First-principles data

1. chalcopyrite CuInS<sub>2</sub>, Bi on the In site, 1 in 8: SevenNet-0+D3(BJ) (machine-learned potential) energy of substitution 1.23 eV
2. RuAl<sub>2</sub> in I4/mmm, Mn on the Al site, 1 in 32: MACE-MPA-0 (machine-learned potential) energy of substitution 1.15 eV
3. GaAl<sub>2</sub>C in P6<sub>3</sub>/mmc, Sn on the Al site, 1 in 36: DFT-r2SCAN (remark: doubtful) energy of substitution 1.84 eV
4. Ga4Al3N7 in Cm, In substituting for Ga (site 4 of 4), 1 in 8: DFT-PBEsol energy of substitution 1.58 eV
5. Cu<sub>2</sub>ZnGeTe<sub>4</sub> in I-4, In on the Cu site (site 1 of 2), 1 in 10: vdW-DF3-opt2 (remark: doubtful: it includes the strain energy of another functional's geometry) energy of substitution 0.26 eV
6. ordered PbSn<sub>2</sub>S<sub>1.5</sub>Se<sub>1.5</sub> in P2/m, Ga on the Sn site (site 1 of 2), 1 in 8: DFT-r2SCAN (remark: doubtful: the cells may differ in a second way, such as a distortion that only some of them made, so their differences needn't come from the stated change) energy of substitution 0.33 eV
7. AgCuInGaSe<sub>4</sub> in I-4, Hg on the In site, 1 in 4: DFT-r2SCAN energy of substitution 1.49 eV
8. stibioclaudetite (SbAsO<sub>3</sub>) in P2<sub>1</sub>/c, Pb on the Sb site, 1 in 8: DFT (LDA) (remark: doubtful: it includes the strain energy of another functional's geometry) energy of substitution 1.10 eV
9. Sc<sub>2</sub>C in P-3m1, Ta on the Sc site, 1 in 18: r²SCAN+SOC (remark: doubtful: it includes the strain energy of another functional's geometry) energy of substitution 0.30 eV
10. Cu3Au-type Mn<sub>3</sub>Ge, Co on the Mn site, 1 in 24: DFT-PBEsol energy of substitution -0.14 eV
11. Cr<sub>6</sub>AlP in Pm-3, Cl on the P site, 1 in 4: DFT (LDA) (remark: doubtful: it includes the strain energy of another functional's geometry) energy of substitution 4.39 eV
12. FeCoNiAl in F-43m, Ru on the Co site, 1 in 8: PET-OMat-S (machine-learned potential) energy of substitution 0.05 eV
13. Au<sub>6</sub>AgIn<sub>2</sub>Sb in Cm, Pb on the In site (10-fold site), 1 in 6: MACE-MPA-0 (machine-learned potential) energy of substitution 0.39 eV
14. RuPtNi2Al4 in P4/mmm, Au substituting for Ni (site 1 of 2), 1 in 8: DFT-HSE06 energy of substitution 1.34 eV
15. Rh<sub>3</sub>CuGa<sub>4</sub> in C2/m, Mn on the Rh site (12-fold site), 1 in 12: DFT-PBEsol energy of substitution 1.28 eV
16. Sc2In3AlN6 in P2/m, P substituting for N (next to 2 Al, 3 In and 1 Sc), 1 in 12: DFT-PBEsol energy of substitution 2.33 eV